Calculated properties

Si(111) surface with each topmost Si atom bonded to one H atom, etch step (*Si)2SiI2 → the surface without it + SiI2(g) (SiI2 leaving; once the site has reacted with 1 HI), A_cell = 1.15 nm² / HSE06-D3(BJ)//r2SCAN+rVV10 (remark: its k-points omit Γ, so the gap may be too wide; the saddle may be that of another motion) / calculated gap of the thin slab with its surface states (at the transition state): 1.06 eV
cleavage of the Ge-H bond of Ge(GeH₃)₃-H (a cluster model of germanium) by OH⁻ with N(CH₃)₄⁺ in aqueous solution, 3 more waters included explicitly, 1 mol dm⁻³ etchant with its components already associated, proceeds directly with no adduct / PBE0-D3(BJ)/SMD//B3LYP-D4 (remark: this method missed its lab check; no saddle was found, so a constrained structure stands in for it; in ωB97M-V/SMD it lies below a neighboring minimum, so is no barrier from that side) / Gibbs energy of the first transition state relative to the separated reactants (Ge-O forms and Ge-H breaks, 25 °C): 112.4 kJ/mol
gas-phase ion-pair formation e⁻ + Co(CO)2(NO)(NMe3) → Co(CO)2(NMe3)⁺ + NO⁻ + e⁻ / PBE0-D3(BJ)//ωB97X-D3(BJ) (remark: not checked against measurements) / thermochemical threshold energy at 0 K: 7.52 eV
product complex of the gas-phase ligand exchange Ru(Me-amd)2(CO)2 + AlCl3 → Ru(Me-amd)Cl(CO)2 + Al(Me-amd)Cl2, singlet; Me-amd: N,N'-dimethylacetamidinate / r2SCAN-D4//ωB97X-D3(BJ) (remark: not checked against measurements) / enthalpy at 298 K relative to the separated reactants: -188.0 kJ/mol
α-cristobalite SiO2(101) with 4.9 single silanols per nm², reaction O-SiHCl2* + O3 → O-SiCl2(OOOH)* (oxidant's insertion; following O-H* + SiHCl3 → O-SiHCl2* + HCl; the grafted Si is bonded to one O of the surface), 1.63 nm² cell / transition-state theory on r2SCAN+rVV10 (remark: not checked against measurements; one determinant describes ozone poorly) / log10 of the rate of crossing the barrier in s⁻¹ (from the gas at 1 Torr, per free site, 100 °C): 0.8 / log10 of the rate of crossing the barrier in s⁻¹ (from the gas at 1 Torr, per free site, 200 °C): 1.1 / log10 of the rate of crossing the barrier in s⁻¹ (from the gas at 1 Torr, per free site, 300 °C): 1.3 / log10 of the rate of crossing the barrier in s⁻¹ (from the gas at 1 Torr, per free site, 400 °C): 1.5 / log10 of the rate constant of crossing the barrier in s⁻¹ (from the adsorbed state, 100 °C): 7.4 / log10 of the rate constant of crossing the barrier in s⁻¹ (from the adsorbed state, 200 °C): 8.3
baddeleyite-type hafnium oxide, Ba-Cu pair (Ba_Hf–Cuᵢ), charge 0, spin 1/2, about C1 symmetry, nucleus: O with 1 Cu at 1.91 Å, 2 Hf at 2.11 to 2.13 Å and 1 Ba at 2.55 Å, 1.91 Å from the atom with the most spin / DFT-HSE06 / principal ¹⁷O hyperfine value (smallest in size): -12.3 MHz / principal ¹⁷O hyperfine value (middle in size): -12.4 MHz / principal ¹⁷O hyperfine value (largest in size): -62.1 MHz / core-polarization part of the isotropic ¹⁷O hyperfine coupling: 13.3 MHz
bimolecular gas-phase exchange TiH(CH₃)Cl₂ + SiH₄ → TiH₂(CH₃)Cl + SiH₃Cl / PBE0-D3(BJ)//ωB97X-D3(BJ) (remark: not checked against measurements) / reaction enthalpy at 298 K: 121.8 kJ/mol
Langmuir–Hinshelwood step Si₂H₆* + F* → SiH₃SiH₂* + HF* on F-precovered (15.7 F per nm²), Si-terminated TaSi₂(101̄2), slab cell with a surface area of 1.53 nm² / RPBE//rev-vdW-DF2 (remark: not checked against measurements; the surface itself rearranges; the layer rearranges into a lower form than its reference; it may split as it lands; the layer rearranges into a higher form than its reference, and a lower one may exist; an adsorbed state may be short-lived; the layer has a lower arrangement that the search missed; the search may have missed a lower arrangement of the layer; may include a further rebuilding of the surface) / reaction energy (each species adsorbed separately): 1.24 eV
β-Si3N4(0001) with 6.0 F and 6.0 NH per nm², C atom (bonded to 3 H and O; one of 4 alike) of intact adsorbed Hf(OMe)4, coverage 0.67 per nm² / r2SCAN ΔSCF on r2SCAN+rVV10 geometries (remark: its lab check passed, but had no case like this; at best metastable, as a reacted form is lower) / core-level C 1s binding energy (from the vacuum level of the adsorbate-free surface, calibrated to one measured line): 291.29 eV
a shorted capacitor of tetragonal (P4mm) PbZr0.5Ti0.5O3 (001) between Ni-ended NiAl(001) electrodes, 17 cation planes thick, ending in PbO, ordered alloy, CsCl-type NiAl strained to fit the film, abrupt single-domain model, planes counted from the interface that the polarization points away from / r2SCAN+rVV10 (remark: not checked against measurements) / mean cation Bader charge in cation plane 7: 1.40 e / mean cation Bader charge in cation plane 8: 2.46 e / mean cation Bader charge in cation plane 9: 1.40 e / mean cation Bader charge in cation plane 10: 2.46 e / mean cation Bader charge in cation plane 11: 1.40 e / mean cation Bader charge in cation plane 12: 2.46 e
TaF₅ on C₂H₅-covered, Al-terminated Al₃Ta(110) (C₂H₅ coverage 5.0 nm⁻²), slab cell with a surface area of 1.4 nm² / r2SCAN+rVV10//rev-vdW-DF2 (remark: the same calculation in rev-vdW-DF2 missed its lab check on clean surfaces; the layer rearranges into a higher form than its reference, and a lower one may exist) / adsorption energy (negative if bound): -1.21 eV / change in adsorption energy from the clean surface (positive if weaker): 1.36 eV
TiSi₂(111) surface reaction SiHCl₃* → SiCl₃* + H* (C54 structure, Si-terminated slab, 10.3 at./nm² of preadsorbed Cl), slab cell with a surface area of 1.36 nm² / RPBE//rev-vdW-DF2 (remark: the layer has a lower arrangement that the search missed; the barrier may be too high, as the path starts above the reactants' lowest state; the surface itself rearranges; counts from the reactant's rearranged layer; the top may be too high, as its layer is in a higher form than the reactant's; may include a further rebuilding of the surface; a lower path, on which other bonds change too, may exist) / energy of the transition state relative to the gas-phase reactant: 2.04 eV
clean TiN(100), one impact of a neutral 25 eV Xe atom, impinging along the normal, 0.1 Å from the highest Ti atom, its line 0.10 Å from an Ti 0.2 Å down and 0.10 Å from an N 2.2 Å down, 0 K slab, depth counted downward from the host's highest atom, negative above it / r2SCAN molecular dynamics (remark: one trajectory, not a mean) / kinetic energy of the projectile (at 1.3 fs): 25.03 eV / kinetic energy of the projectile (at 11.6 fs): 25.05 eV / kinetic energy of the projectile (at 22.3 fs): 25.03 eV / kinetic energy of the projectile (at 33 fs): 24.54 eV / kinetic energy of the projectile (at 44.1 fs): 19.87 eV / kinetic energy of the projectile (at 51.8 fs): 10.88 eV
a-Zn₂SiO₄, reaction Si-O + H2 → Si-H + H-O of one molecule with one Si-O bond, breaking one 1.65 Å bond picked to give a low-energy product, where the target Si has 4 bonds to O and the outgoing O has 1 to Si and 2 to Zn, the breaking one meeting the others at 91° and 111° / r2SCAN on r2SCAN+rVV10 geometries (remark: not checked against measurements; a learned potential made the glass; the search is unsure in glasses with a metal) / energy of the molecule beside the bond before it reacts (relative to the free gas and the empty glass): 0.29 eV
amorphous In-Ga-O with In:Ga = 1:1, In atom (bonded to 6 O; 3.16 Å from the defect) at an O vacancy (charge +2; the missing O was bonded to 2 In and 1 Ga; nearest metals In at 1.9 Å, In at 2.3 Å, Ga at 2.6 Å, Ga at 3.1 Å and In at 3.2 Å) / LAK on r2SCAN geometries (remark: such values missed their lab check, which had only other elements; a learned potential made the glass) / quadrupole coupling C_Q of ¹¹⁵In: 229 MHz
alpha-alumina, C-Ge pair (C_Al–Ge_Al), charge +1, spin 1/2, about C3 symmetry, nucleus: Al with 6 O at 1.79 to 2.16 Å, 3.14 Å from the atom with the most spin, mean of 3 alike / DD-PBE0 on HSE06 geometries / quadrupole coupling eQVzz/h of ²⁷Al: 6.90 MHz / net spin on the atom (in its Voronoi cell): 0.007 electrons